DFT results

When TaInS2Se2 (Pm, monoclinic) is calculated with PBE+D3(BJ), the lattice constant a is 5.824 Å, the lattice constant b is 3.615 Å, the lattice constant c is 6.683 Å, the density is 6.116 g/cm³, the mean distance to the nearest neighbour is 2.524 Å and the β of the conventional cell is 92.28 °. We ran PBE on CrTi2TaC4 (Cmmm) (+1% uniaxial strain along [001]) and found that its lattice constant a is 6.065 Å, its lattice constant b is 8.621 Å, its lattice constant c is 3.104 Å, its density is 7.710 g/cm³, its mean distance to the nearest neighbour is 2.142 Å and its shortest distance from Cr to its first shell of neighbours is 2.123 Å. We ran r2SCAN on Pb4SSeTe2 (Pmm2, orthorhombic) and found that its lattice constant a is 4.439 Å, its lattice constant b is 6.360 Å, its lattice constant c is 8.935 Å, its density is 7.867 g/cm³, its mean distance to the nearest neighbour is 3.067 Å and its shortest distance from Se to its first shell of neighbours is 3.038 Å. We ran PBEsol on Al8BC5 (R-3m) and found that its lattice constant a is 3.366 Å, its lattice constant c is 50.54 Å, its density is 2.880 g/cm³, its mean distance to the nearest neighbour is 1.985 Å, its shortest distance from C to its first shell of neighbours is 1.923 Å and its longest distance from C to its first shell of neighbours is 2.195 Å. As measured, Pt3Al (Pm-3m) has a = 3.876 Å (Cu3Au type). As measured, Pt3Al (phase not stated) has a density of 17.453 g/cm³ (X-ray). When Pt3Al (Pm-3m) is calculated with PBEsol, the lattice constant a is 3.872 Å, the density is 17.52 g/cm³ and the mean distance to the nearest neighbour is 2.738 Å. We ran rev-vdW-DF2 on Al3B5N8 (Pmm2, orthorhombic) and found that its lattice constant a is 2.706 Å, its lattice constant b is 6.296 Å, its lattice constant c is 9.707 Å, its density is 2.481 g/cm³, its mean distance to the nearest neighbour is 1.527 Å and its shortest distance from N to its first shell of neighbours is 1.388 Å. We ran PBEsol on Zn5MgO6 (C222, orthorhombic) ([001] axis strained uniaxially by +1.5%) and found that its lattice constant a is 4.529 Å, its lattice constant b is 13.59 Å, its lattice constant c is 4.627 Å, its density is 5.215 g/cm³, its mean distance to the nearest neighbour is 1.973 Å and its shortest distance from Mg to its first shell of neighbours is 1.968 Å. When ordered MoSe0.25Te1.75 (Pm, monoclinic) (under biaxial strain of -0.8% in the (001) plane) is calculated with rev-vdW-DF2, the lattice constant a is 6.020 Å, the lattice constant b is 3.476 Å, the lattice constant c is 14.04 Å, the density is 7.665 g/cm³, the mean distance to the nearest neighbour is 2.680 Å and the shortest distance from Se to its first shell of neighbours is 2.550 Å.